Task: estimate the r2SCAN result for CuIn3 (P21/m).
Answer: width of the energy range where the principal components of Re ε differ in sign 0.00 eV and average imaginary part of the interband relative permittivity (800–2500 nm) 68

Q: What does r2SCAN give for Ag6InGa5 (C2/m, #12)?
A: The R(450 nm) is 80 %, the R(550 nm) is 81 %, the R(633 nm) is 81 % and the R(650 nm) is 81 %.

Q: What does r2SCAN+U give for RbCoCr2O8 (P-1, #2)?
A: The 2p-projected electron count per O site in the occupied bands is 4.7 and the O 2p-band center vs. VBM (occupied states) is -2.60 eV.

Task: estimate the r2SCAN result for SrCuGa3 (I4mm).
Answer: width of the energy range where the principal components of Re ε differ in sign 0.00 eV and average imaginary part of the interband relative permittivity (800–2500 nm) 23